Calculated properties

When a neutral Zn monovacancy (next to 2 S and 2 Te) in Cd2ZnSeSTe in Pmm2, no. 25 (24-atom cell, from the pure elements) is calculated with PET-OMat-S (machine-learned potential), the formation energy E_f is 2.60 eV.
We ran r2SCAN meta-GGA on Si replacing Ga in SrGaAl2As in P3m1, no. 156 (1 in 6) and found that its average DOS within approximately ±0.4 eV of the Fermi level is 0.210 states/eV per atom.
When MgCoO2 in Pmn21, no. 31 is calculated with r2SCAN meta-GGA (remark: not the ground state), the magnetic moment is 0.75 μB per atom.
When As replacing Si in Co2HfSi2 in I4/mmm, no. 139 (1 in 10) is calculated with PW91 (remark: doubtful: it includes the strain energy of another functional's geometry), the ΔE_sub is 0.92 eV.
We ran DFT-LDA on ordered CoCuIn1.5Al1.5 in Pm, no. 6 and found that its average DOS within approximately ±0.4 eV of the Fermi level is 0.380 states/eV per atom.
We ran r²SCAN+rVV10 on the (010) facet of ordered Hf0.4Zr0.2Ti0.4N in Imm2, no. 44 (6.6 Å film) and found that its average DOS within approximately ±0.2 eV of the Fermi level is 0.392 states/eV per atom.
When ordered Ge0.25Sn0.25Si0.5O2 in P2/m, no. 10 is calculated with GGA-PBEsol, the average distance from Si to its 6 nearest neighbors is 1.814 Å and the average distance from Sn to its 6 nearest neighbors is 2.024 Å.
We ran GGA-PBE on the (100) facet of LiCuBr2 in Pmn21, no. 31 (4.0 Å film) and found that its calculated bandgap energy is 2.55 eV.